InGaZnO4 in the amorphous state, H atom (neighbours Ga at 1.70 Å (which has 5 O), In at 1.88 Å (4 O); nearest O at 2.31 and 2.37 Å) at an O vacancy with one H 2.9 Å away (charge 0; as H on metal; the missing O was bonded to 3 In and 1 Ga; the metals nearest to the vacant site are In at 1.8 Å, In at 2.2 Å, Ga at 2.2 Å, In at 3.4 Å and In at 3.6 Å)
functional: HSE06 on r2SCAN geometries
remark: a learned potential made the glass; it may ionize in a larger cell; this form is never the stable one in HSE06
s-orbital spin population in the atom's PAW sphere: 0.036 electrons